We ran r2SCAN+U on Cu3Co(PO4)4 (Pm) and found that its nearest neighbours (P–O) is 1.50 Å, its nearest neighbours (Cu–O) is 1.80 Å and its nearest neighbours (Co–O) is 1.91 Å.